Q: What does r2SCAN+rVV10 with HSE06 band edges give for a Ru-on-Cd substitution in cubic ordered Mg0.75Cd0.25Te [P-43m] (ordered phase of the alloy) (remark: such peaks were too low in GaN)?
A: The photoluminescence peak energy for radiative recombination of a valence-band hole with the defect in charge state -1 is 1.68 eV.

Q: What does r2SCAN+rVV10 with HSE06 band edges give for a W-on-As substitution in monoclinic arsenic triselenide [P21/c] (Wyckoff position 4e, coordinated by 3 Se at 2.43 Å on average) (remark: a lower state may be missing; such peaks were too low in GaN)?
A: The free-to-bound emission peak (radiative electron capture, initial q = +2) is 0.97 eV.

Task: estimate the r2SCAN with HSE06 band edges result for a Ru-on-Zn substitution in zinc blende ZnS [F-43m] (remark: such peaks were too low in GaN).
Answer: free-to-bound emission peak (radiative electron capture, initial q = +1) 1.55 eV

Task: estimate the r2SCAN with HSE06 band edges result for Mo in an interstitial position in cubic ordered Ga0.75Al0.25P [P-43m] (ordered phase of the alloy) (remark: a lower state may be missing; such peaks were too low in GaN).
Answer: free-to-bound emission peak (radiative electron capture, initial q = +1) 1.11 eV

Task: estimate the r2SCAN with HSE06 band edges result for a Si-on-Ba substitution in rhombohedral barium titanate [R3m] (remark: such peaks were too low in GaN).
Answer: photoluminescence peak energy for radiative recombination of a valence-band hole with the defect in charge state 0 1.92 eV

Task: estimate the r2SCAN with HSE06 band edges + a polaron self-interaction correction result for a Be-on-Zn substitution in ordered inverse spinel zinc orthostannate [P4122] (site 4a, first coordination shell 6 × O, average site–O distance 2.13 Å) (remark: such peaks were too low in GaN).
Answer: free-to-bound emission peak (radiative electron capture, initial q = +1) 1.77 eV

Task: estimate the r2SCAN with HSE06 band edges result for a Cu-on-Zr substitution in zircon-type ZrSiO4 (remark: such peaks were too low in GaN; this method missed its lab check on levels).
Answer: free-to-bound emission peak (radiative electron capture, initial q = -1) 3.42 eV

Task: estimate the r2SCAN+rVV10 with HSE06 band edges result for a Sb-on-Zn substitution in tetragonal ordered Mg0.5Zn0.5Se [P-4m2] (ordered phase of the alloy) (remark: such peaks were too low in GaN).
Answer: photoluminescence peak energy for radiative recombination of a valence-band hole with the defect in charge state 0 1.22 eV

Q: What does r2SCAN with HSE06 band edges give for a Re-on-Mg substitution in orthorhombic ordered Mg0.5Zn0.5O [Pmc21] (ordered phase of the alloy) (remark: an unsure finite-size correction; such peaks were too low in GaN)?
A: The photoluminescence peak energy for radiative recombination of a valence-band hole with the defect in charge state +2 is 1.04 eV.

Q: What does r2SCAN with HSE06 band edges give for Ag on Ta's site in ferroelectric LiTaO3 [R3c] (remark: such peaks were too low in GaN)?
A: The photoluminescence peak energy for radiative recombination of a valence-band hole with the defect in charge state -3 is 1.90 eV.

Task: estimate the r2SCAN with HSE06 band edges + a polaron self-interaction correction result for a K-on-Zr substitution in ordered Hf0.5Zr0.5O2 [Cmmm] (remark: such peaks were too low in GaN).
Answer: free-to-bound emission peak (radiative electron capture, initial q = -2) 2.75 eV

Q: What does r2SCAN+rVV10 with HSE06 band edges give for O in an interstitial position in tetragonal ordered AlSb0.5As0.5 [P-4m2] (ordered phase of the alloy) (remark: a lower state may be missing; such peaks were too low in GaN)?
A: The photoluminescence peak energy for radiative recombination of a valence-band hole with the defect in charge state -2 is 0.65 eV.

Q: What does r2SCAN with HSE06 band edges give for a Mn-on-Al substitution in cubic ordered In0.25Al0.75P [P-43m] (ordered phase of the alloy) (remark: such peaks were too low in GaN; this method missed its lab check on levels)?
A: The free-to-bound emission peak (radiative electron capture, initial q = 0) is 1.31 eV.

Q: What does r2SCAN with HSE06 band edges give for Si in an interstitial position in rhombohedral lanthanum aluminate [R-3c] (remark: a lower state may be missing; an unsure finite-size correction; a charge may not be stable; such peaks were too low in GaN)?
A: The photoluminescence peak energy for radiative recombination of a valence-band hole with the defect in charge state +3 is 1.18 eV.

Q: What does r2SCAN with HSE06 band edges give for a Ru-on-Zn substitution in cubic ordered Mg0.125Zn0.875Se [F-43m] (ordered-alloy cell, site 4b, Se coordination number 4, mean interatomic distance to these Se atoms 2.47 Å) (remark: such peaks were too low in GaN)?
A: The photoluminescence peak energy for radiative recombination of a valence-band hole with the defect in charge state -1 is 1.69 eV.

Task: estimate the r2SCAN with HSE06 band edges result for Ti in an interstitial position in cubic ordered AlSb0.125As0.875 [F-43m] (ordered phase of the alloy) (remark: a lower state may be missing; such peaks were too low in GaN).
Answer: free-to-bound emission peak (radiative electron capture, initial q = +2) 0.98 eV

Task: estimate the r2SCAN with HSE06 band edges result for a Pb-on-Al substitution in tetragonal ordered In0.5Al0.5P [P-4m2] (remark: such peaks were too low in GaN; this method missed its lab check on levels).
Answer: photoluminescence peak energy for radiative recombination of a valence-band hole with the defect in charge state 0 1.14 eV